DFT results

[PBEsol+D3] Ga5InP4Sb2 in P3m1, trigonal: volume = 23.5 Å3/atom
[PBEsol] Cr2Pt9Cu in I4/mmm, tetragonal, I4/mmm order with 67% unlike pairs: E_f = -0.20 eV per atom